## Y<sub>3</sub>ScSb<sub>2</sub> (Immm, No. 71)
r2SCAN+rVV10 results
R(450 nm): 39 %
R(550 nm): 33 %
R(633 nm): 34 %
R(650 nm): 34 %

## Sc<sub>2</sub>ZrS<sub>3</sub> (P6<sub>3</sub>/mmc, No. 194)
DFT (r2SCAN) results
R(450 nm): 46 %
R(550 nm): 61 %
R(633 nm): 67 %
R(650 nm): 67 %

## Cu<sub>8</sub>Al (I4/mmm, No. 139)
DFT (r2SCAN) results
R(450 nm): 55 %
R(550 nm): 68 %
R(633 nm): 84 %
R(650 nm): 87 %

## CrMn2AlC (P4/mmm)
DFT (r2SCAN) results
R(450 nm): 41 %
R(550 nm): 44 %
R(633 nm): 48 %
R(650 nm): 48 %

## Sr2Ir3CuGe4 (P-4m2)
DFT (r2SCAN) results
R(450 nm): 46 %
R(550 nm): 52 %
R(633 nm): 63 %
R(650 nm): 65 %

## YMg3Ga2 (Immm)
DFT (r2SCAN) results
R(450 nm): 61 %
R(550 nm): 63 %
R(633 nm): 61 %
R(650 nm): 60 %

## PdV<sub>2</sub>Se<sub>6</sub> (C2/m, No. 12)
r2SCAN+rVV10 results
R(450 nm): 44 %
R(550 nm): 42 %
R(633 nm): 43 %
R(650 nm): 44 %

## BaZn<sub>9</sub>Al<sub>2</sub> (I4<sub>1</sub>/amd, No. 141)
DFT (r2SCAN) results
R(450 nm): 73 %
R(550 nm): 73 %
R(633 nm): 73 %
R(650 nm): 73 %